Simulation summary

According to HSE06, Ba2Ag5BiS6 (No. 12) has a calculated bandgap energy of 2.05 eV.
According to r²SCAN+rVV10, IrAgCu3 (No. 8) (+3.6% biaxial strain in (001), no Poisson relaxation) has a calculated bandgap energy of 0.00 eV.